{"formula": "amorphous InGaZnO4 of low density (4.75 g/cm³)", "case": "O atom (neighbours Ga at 1.87 Å (which has 4 O), Ga at 1.89 Å (4 O), In at 2.13 Å (5 O)), defect-free, quenched sample 6, rearranged to a lower form, 1 eV broadening, energy scale calibrated to ZnO's measured peak", "xc": "LAK with a full core hole on r2SCAN geometries", "remark": "such values missed their lab check; a learned potential made the glass", "onset of the O K-edge absorption (where the cross-section reaches 0.25 Mb) [eV]": 532.16, "centroid of the O K-edge absorption (over 528 to 548 eV) [eV]": 538.53, "peak energy of the O K-edge absorption (the only peak) [eV]": 534.7}